Simulation summary

## monoclinic Al7InN8 (space group Cm), potassium in an interstitial position, atomically ordered alloy, each species in equilibrium with its pure elemental phase
HSE06 results
remark: a lower state may be missing; not checked against measurements
ΔHf (EF = E_VBM + Eg/2): 7.53 eV
stable charge state q at midgap EF: 1 e
defect formation energy of the +1 charge state for EF at the valence band edge: 5.26 eV

## cubic Al3GaP4 (space group P-43m), hafnium atom occupying a gallium lattice site, atomically ordered alloy, each species in equilibrium with its pure elemental phase
r2SCAN with HSE06 band edges results
remark: not checked against measurements
ΔHf (EF = E_VBM + Eg/2): 0.22 eV
stable charge state q at midgap EF: 1 e